Calculated properties

Formula & Symmetry & Theory & Remark & Result \\
\hline
tetragonal carbon bisulfide & #136 & r²SCAN+rVV10 & - & mean atomic volume 26.1 Å^3/atom \\
monoclinic IrRhSi₂ & #11 & WC & doubtful: the average over energy may be far from the value at the Fermi level itself, and can even change the other way & density of states within about 0.2 eV of the Fermi energy 0.347 states/eV per atom \\
cubic NbRu₂Zn & #225 & r²SCAN-L & - & mean atomic volume 14.7 Å^3/atom \\
monoclinic Ti₂InTe₄ & #10 & DFT (PBEsol) & - & formation energy -0.58 eV/atom \\